Simulation summary

Calculations on a neutral W vacancy in WMoS4 (R3m) (24-atom cell, from the pure elements) with PET-MAD-S 1.6+D3(BJ) (machine-learned potential) yield a defect formation enthalpy ΔHf of 5.68 eV.
With PET-OMAD-S (machine-learned potential), we obtain for neutral molybdenum on the hafnium site (MoHf) in HfMoN2 (P-6m2) (32 atoms per supercell, pure elements as reference) a defect formation enthalpy ΔHf of 3.01 eV.
Calculations on the neutral gallium vacancy (VGa) (site 1 of 3) in Ga3AlO6 (Cm) (30 atoms per supercell, pure elements as reference) with MACE-MPA-0 (machine-learned potential) yield a defect formation enthalpy ΔHf of 9.51 eV.
With MACE-MPA-0 (machine-learned potential), we obtain for the neutral sulfur vacancy (VS) in WMoSSe3 (P3m1) (24 atoms per supercell, pure elements as reference) (remark: doubtful: it includes the strain energy of another functional's geometry) a defect formation enthalpy ΔHf of 2.83 eV.
With SevenNet-l3i5 (machine-learned potential), we obtain for the neutral oxygen vacancy (VO) (4-fold site) in Cd2HfZrO6 (R3) (30 atoms per supercell, pure elements as reference) a defect formation enthalpy ΔHf of 3.49 eV.
With PBE+D3(BJ), we obtain for the neutral selenium vacancy (VSe) (site 5 of 5) in Pt3TeSe5 (Cm) (27 atoms per supercell, pure elements as reference) a defect formation enthalpy ΔHf of 2.37 eV.
Calculations on the neutral oxygen vacancy (VO) (site 5 of 5) in Mg3Zn5O8 (Amm2) (32 atoms per supercell, pure elements as reference) with DFT-LDA yield a defect formation enthalpy ΔHf of 4.69 eV.
With DFT-LDA, we obtain for the neutral cadmium vacancy (VCd) (site 4 of 7) in Cd7S5Se2 (R3m) (42 atoms per supercell, pure elements as reference) (remark: doubtful: it includes the strain energy of another functional's geometry) a defect formation enthalpy ΔHf of 4.28 eV.
Calculations on a neutral copper interstitial defect (Cu(i)) in trigonal Se (P3221) (27 atoms per supercell, pure elements as reference) with r2SCAN+rVV10 (remark: doubtful: it includes the strain energy of another functional's geometry) yield a defect formation enthalpy ΔHf of 1.32 eV.
Calculations on the neutral molybdenum vacancy (VMo) in NbMoRu6 (P4/mmm) (biaxially strained by +2% in the (001) plane, supercell of 32 atoms, pure-element chemical potentials) with LAK (remark: doubtful: it includes the strain energy of another functional's geometry) yield a defect formation enthalpy ΔHf of 2.94 eV.
Calculations on the neutral selenium vacancy (VSe) in sulvanite-type Cu3TaSe4 (32 atoms per supercell, pure elements as reference) with DFT (PBEsol) yield a defect formation enthalpy ΔHf of 3.87 eV.
With PET-OMAD-S (machine-learned potential), we obtain for a neutral Au-on-Ag antisite in AuAg (R-3m) (32-atom cell, Au-rich) a defect formation enthalpy ΔHf of -0.07 eV.
Calculations on the neutral oxygen vacancy (VO) (site 1 of 3) in ZrSn3O8 (Immm) (24 atoms per supercell, pure elements as reference) with r2SCAN meta-GGA yield a defect formation enthalpy ΔHf of 4.90 eV.
Calculations on the neutral tellurium vacancy (VTe) (site 6 of 6) in CdHg3Zn2Te6 (P3m1) (36 atoms per supercell, pure elements as reference) with MACE-MPA-0 (machine-learned potential) yield a defect formation enthalpy ΔHf of 0.98 eV.
Calculations on the neutral iridium vacancy (VIr) (site 2 of 3) in Ir5CoAl6 (Cmmm) (36 atoms per supercell, pure elements as reference) with PET-OMat-S (machine-learned potential) yield a defect formation enthalpy ΔHf of 1.72 eV.
With PET-OMat-S (machine-learned potential), we obtain for a neutral Nb interstitial in LaYNb2O8 (C2) (24-atom cell, from the pure elements) a defect formation enthalpy ΔHf of 2.53 eV.
With DFT (PBE), we obtain for the neutral indium vacancy (VIn) in InGaAl2Sb4 (Pm) (32 atoms per supercell, pure elements as reference) (remark: doubtful: it includes the strain energy of another functional's geometry) a defect formation enthalpy ΔHf of 1.51 eV.
Calculations on a neutral hydrogen interstitial defect (H(i)) in cubic Laves phase MgZn2 (24-atom supercell, Mg-rich conditions) with PET-MAD-S 1.6 (machine-learned potential) yield a defect formation enthalpy ΔHf of 0.85 eV.
With PET-OMat-S (machine-learned potential), we obtain for neutral silicon on the germanium site (SiGe) in GeSi5 (I-4m2) (30-atom supercell, Si-rich conditions) a defect formation enthalpy ΔHf of 0.00 eV.
Calculations on the neutral lanthanum vacancy (VLa) in LaIr3Ge2 (P6/mmm) (36 atoms per supercell, pure elements as reference) with PET-OMAD-S (machine-learned potential) yield a defect formation enthalpy ΔHf of 4.35 eV.
With r2SCAN meta-GGA, we obtain for the neutral nickel vacancy (VNi) in Ni2Si (Fm-3m) (24-atom supercell, Ni-rich conditions) a defect formation enthalpy ΔHf of 1.60 eV.
Calculations on the neutral selenium vacancy (VSe) (site 3 of 4) in Zr3Se4Te2 (P3m1) (36 atoms per supercell, pure elements as reference) with PET-MAD-S 1.6 (machine-learned potential) (remark: doubtful: it includes the strain energy of another functional's geometry) yield a defect formation enthalpy ΔHf of 3.59 eV.
Calculations on a neutral Si-on-Ni antisite (site 3 of 3) in VCo4Ni3Si4 (Pm) (24-atom cell, from the pure elements) with r2SCAN meta-GGA yield a defect formation enthalpy ΔHf of 0.47 eV.
Calculations on the neutral silicon vacancy (VSi) (site 1 of 6) in Sn2Si3 (Cm) (30-atom supercell, Si-rich conditions) with MACE-MPA-0 (machine-learned potential) yield a defect formation enthalpy ΔHf of -0.62 eV.